DFT results

Calculations on the reaction ZrCp2* → Zr(Cp)* + (Cp)* on Si-terminated ZrSi2(021) (axes c < a < b) with harmonic transition-state theory on RPBE//rev-vdW-DF2 (remark: DFT didn't follow the whole path) yield a decadic logarithm of the forward rate coefficient in s⁻¹ at 200 °C of 2.3, a decadic logarithm of the forward rate coefficient in s⁻¹ at 300 °C of 4.3, a decadic logarithm of the forward rate coefficient in s⁻¹ at 400 °C of 5.7 and a log₁₀(k_−1/s⁻¹), reverse step, per site with θ = 1 for each reacting adsorbate, T = 300 °C of 2.0.

Calculations on Hf₀.₅Zr₀.₅O₂ with the monoclinic P21/c structure, Fe acceptors on 6.25% of the cation sublattice, O-site vacancies (1.56%) providing charge compensation (stress-free, one quasi-random Hf15Zr15Fe2O63 cell) with PBEsol (remark: not checked against measurements) yield an energy referenced to the polar Pca21 structure of -57.4 meV per formula unit.

Calculations on a wurtzite Al₀.₆₇Sc₀.₃₃N(0001) thin-film capacitor with its top and bottom Pd(111) electrodes shorted together (8 cation planes thick, ordered alloy with zigzag chains of the rarer cation, fcc Pd strained to fit the film, abrupt single-domain model) with PBEsol in Quantum ESPRESSO on r2SCAN+rVV10 geometries (remark: the same calculation in HSE06 missed its lab check) yield a conduction-band offset from the electrode Fermi level (P away from the interface) of 1.72 eV, an electron SBH at the interface on the head side of the polarization vector of 1.48 eV, a hole Schottky barrier height with polarization pointing away from the interface of 1.03 eV and a depth of the valence-band maximum below the electrode Fermi level (P toward the interface) of 1.27 eV.

With scalar-relativistic r2SCAN, we obtain for an isolated pair of neutral Rb and Hf atoms (lowest electronic state found) an energy of the second-lowest electron configuration found relative to the lowest at r = 0.4 Å of 0.52 eV, an energy of the second-lowest electron configuration found relative to the lowest at r = 0.45 Å of 0.73 eV, an energy of the second-lowest electron configuration found relative to the lowest at r = 0.5 Å of 0.11 eV, an energy of the second-lowest electron configuration found relative to the lowest at r = 0.6 Å of 0.17 eV, an energy of the second-lowest electron configuration found relative to the lowest at r = 0.7 Å of 0.21 eV and an energy of the second-lowest electron configuration found relative to the lowest at r = 0.8 Å of 0.57 eV.